Simulation summary

## orthorhombic ScPt2Si (space group Cmcm, No. 63)
PBEsol results
magnetization M: 0.0 μB per atom

## cubic ZnTe2(110) surface (space group Pa-3, No. 205)
r2SCAN+rVV10 results
remark: perhaps lowered by a distortion
specific surface energy: 0.4 J/m2

## rhombohedral CaBi3O6 (space group R-3, No. 148)
r2SCAN results
magnetization M: 0.0 μB per atom

## NaMoO2 (space group P63/mmc), temperature: 300
Boltzmann equation in r2SCAN+U results
remark: without scattering by spins
r2SCAN+U BTE lattice thermal conductivity κ_lat at 300 K, averaged over x, y and z: 14.78 W m⁻¹ K⁻¹
lattice thermal conductivity κl along the lowest-conductivity direction, calculated with r²SCAN+U at 300 K: 3.78 W m⁻¹ K⁻¹
lattice thermal conductivity anisotropy κ_max/κ_min at 300 K (r2SCAN+U): 5.4

## rhombohedral LiBiS2 (space group R-3m, No. 166), anion: S
r2SCAN results
ΔE_hydrolysis (to H2S): -0.02 eV per H₂O

## α-AlF3 (space group R-3c, No. 167)
r2SCAN results
magnetization M: 0.0 μB per atom

## cubic Y3MgAs3Te (space group I-43m, No. 217)
r2SCAN results
ΔEf: -1.6 eV atom⁻¹

## Mg2MnTi3O8 (space group R-3m)
r2SCAN results
bulk modulus K: 170 GPa

## monoclinic CaAlTiN3 (space group Cc, No. 9), temperature: 300
r2SCAN results
maximum directional lattice thermal conductivity at 300 K from the Boltzmann transport equation with r2SCAN: 18.23 W m⁻¹ K⁻¹
lattice contribution to the thermal conductivity at 300 K (directional average, single isotope per element, r2SCAN + BTE): 16.34 W m⁻¹ K⁻¹
fractional four-phonon contribution to the inverse lifetime of heat-carrying phonons at 300 K from Boltzmann transport theory at the r2SCAN level: 3.6 %
phonon mean free path at 50% cumulative lattice thermal conductivity at 300 K (BTE, r2SCAN): 90.9 nm
r2SCAN-BTE κl ∥ a at 300 K: 14.79 W m⁻¹ K⁻¹
b-axis κl at T = 300 K obtained by solving the BTE with the r²SCAN functional: 15.50 W m⁻¹ K⁻¹

## hexagonal ordered W0.5Mo0.5TeSe(10-11) surface (space group P-6m2, No. 187)
r2SCAN+rVV10 results
remark: may be polar
specific surface energy: 1.0 J/m2

## Ag3Be8Ga2AlO14 (space group P-3m1)
r2SCAN results
magnetization M: 0.0 μB per atom

## rhombohedral Mg2Ni3Ge (space group R-3m, No. 166)
r2SCAN+rVV10 results
ΔEf: -0.4 eV atom⁻¹